crystal & system & method & remark & binding energy E$_b$ of the hafnium 4f7/2 level with respect to the vacuum level of the surface without adsorbates (calibrated to one measured line) [eV] \\
\hline
amorphous HfO$_2$ surface at a coverage of 6.7 OH per nm² & surface Hf atom (bonded to 6 O, and to F of the adsorbate; 3.1 Å below the adsorbate-free surface's top heavy atom) beside reacted XeF2 (split into Xe (with no bond to the surface) and 2 × F (on Hf)), coverage 0.84 × 10¹⁴ cm⁻² & PBEsol ΔSCF on r2SCAN+rVV10 geometries & its lab check passed, but had no case like this; one small patch, and a learned potential made the glass; its calibration, in a metal, may not carry over; other products may be lower; less sure for a transition metal in a compound & 20.36 \\